Computed values

Compound, System, Method, Remark, Result
"Si–Ge bond-breaking reaction in the etching of SiGe by aqueous OH⁻ with N(CH₃)₄⁺, modeled by the Si(OH)₃-GeH₃ cluster", "3 extra explicit H2O, [preassociated etchant] = 1 M, associative mechanism", PBE0-D3(BJ)/SMD//B3LYP-D4, this method missed its lab check; ωB97M-V's barriers for Ge and SiGe are far above those from measured etch rates, "Gibbs free energy barrier at 25 °C (largest rise from the reactants or any preceding minimum) 62.4 kJ/mol; log₁₀(k_TST/s⁻¹) per bond (25 °C, [preassociated etchant] = 1 M) 1.9"
gas-phase dissociation SbMe2(NHtBu) → SbMe2 + NHtBu, -, PBE0-D3(BJ)//ωB97X-D3(BJ), not checked against measurements, BDE at 0 K 2.45 eV
beta-Ga₂O₃, "Li_Ga-Ti_Ga pair, charge +2, spin 3/2, on the Ga site with 4 O at a mean 1.84 Å and the Ga site with 6 O at a mean 2.00 Å, about Cs symmetry, nucleus: Li with 4 O at 1.84 to 1.93 Å, part of the defect, 1.93 Å from the atom with the most spin", DD-PBE0 on HSE06 geometries, the ground state is unsure, contact hyperfine coupling to the lithium-7 nucleus -3.57 MHz; axial component b of the ⁷Li hyperfine tensor (A∥ = A_iso + 2b) -0.74 MHz; ⁷Li quadrupolar coupling constant CQ 0.08 MHz; atomic spin population (Voronoi partitioning) -0.007 electrons
aqueous cleavage of the Si-O bond of Si(CH=CH2)(CH3)2-OSiH3 (a cluster model of a silylated oxide or low-k film) by HF2⁻, "3 additional explicit waters, etchant concentration 1 mol/L, direct mechanism with no adduct formation, alternative to the lowest-energy path located", PBE0-D3(BJ)/SMD//B3LYP-D4, this method missed its lab check, Gibbs free energy barrier at 25 °C (largest rise from the reactants or any preceding minimum) 88.6 kJ/mol
a-InGaO (In:Ga = 3:1), "O atom (bonded to 3 In at 2.08 to 2.16 Å), defect-free quenched configuration #7", LAK on r2SCAN geometries, such values missed their lab check; a learned potential made the glass, ¹⁷O C_Q 4.22 MHz
gaseous SiEt3, name: triethylsilicon, binary-encounter-Bethe (BEB) theory on G0W0 levels//ωB97X-D3(BJ), not checked against measurements, incident electron energy at maximum ionization cross section 68 eV
bare Pt(111), "ordered monolayer of the alkyne C8H6 (R-C≡CH → RCC* + ½ H2, R = phenyl), 5 molecules per nm², 2 per cell", optB88-vdW on rev-vdW-DF2 geometries, not checked against measurements; noisy by about 0.05 eV, substrate workfunction (WF) before SAM deposition 5.98 eV
Co adatom on Zn(0001), -, transition-state theory on r2SCAN+rVV10, "this method missed its lab check on barriers; the adatom is metastable, as it's lower once it enters or rearranges the surface; functionals disagree on its spin; only a scale, as the barrier is under 3 kT", adatom hop rate per path along the easy diffusion direction at 25 °C 3.5e+11 s⁻¹; adatom hop rate per path along the easy diffusion direction at 100 °C 5.5e+11 s⁻¹; adatom hop rate per path along the easy diffusion direction at 250 °C 9.1e+11 s⁻¹; adatom hop rate per path along the easy diffusion direction at 400 °C 1.2e+12 s⁻¹